DFT results

magnesium metagermanate ilmenite (+0.75% uniaxial strain along [11-20]) was studied in DFT-LDA, where its mean transverse strain equals -0.202 %.

high tridymite (silicon dioxide) (+0.8% uniaxial strain along [0001]) was studied in GGA-PBEsol, where its mean transverse strain equals -0.215 %.

wurtzite aluminum nitride (P63mc, hexagonal) (-0.75% uniaxial strain along [11-20]) was studied in GGA-PBE, where its mean transverse strain equals 0.180 %.

Ti4CN3 (P4/mmm) (-2% uniaxial strain along [001]) was studied in GGA-PBE, where its mean transverse strain equals 0.409 %.

Mg2Co3Fe3C2 (P4mm, tetragonal) (-0.5% uniaxial strain along [110]) was studied in GGA-PBEsol, where its mean transverse strain equals 0.142 %.

Within GGA-PBE, Sc2InGaO6 (P-3m1) (+0.75% uniaxial strain along [0001]) is found to have a mean transverse strain of -0.129 %.

Within r²SCAN, V2Ti3N5 (R-3m, rhombohedral) (+2% uniaxial strain along [0001]) is found to have a mean transverse strain of -0.512 %.

VLuS4 (I41/amd, tetragonal) (-3% uniaxial strain along [110]) was studied in r²SCAN, where its mean transverse strain equals 1.223 %.

AlInNSb (P3m1, trigonal) (-1% uniaxial strain along [0001]) was studied in GGA-PBE, where its mean transverse strain equals 0.290 %.

wurtzite silicon carbide (+0.5% uniaxial strain along [0001]) was studied in GGA-PBE, where its mean transverse strain equals -0.040 %.

Within rev-vdW-DF2, WNbSe2Te2 (P3m1, trigonal) (+2.4% uniaxial strain along [1-100]) is found to have a mean transverse strain of -0.503 %.

SnPt2Se6 (P-3m1) (-1.6% uniaxial strain along [1-100]) was studied in PBE+D3(BJ), where its mean transverse strain equals 0.679 %.

Within GGA-PBEsol, Ag6TeSe5 (P3m1, trigonal) (-0.75% uniaxial strain along [0001]) is found to have a mean transverse strain of 0.233 %.

BaPbZr2O6 (P4/mmm) (-1.6% uniaxial strain along [001]) was studied in GGA-PBEsol, where its mean transverse strain equals 0.350 %.

Within GGA-PBE, MnS (manganese monosulfide) (R-3m, rhombohedral) (+1.6% uniaxial strain along [0001]) is found to have a mean transverse strain of -0.468 %.

Within GGA-PBEsol, ZrTaCN (P3m1, trigonal) (-2.4% uniaxial strain along [1-100]) is found to have a mean transverse strain of 0.554 %.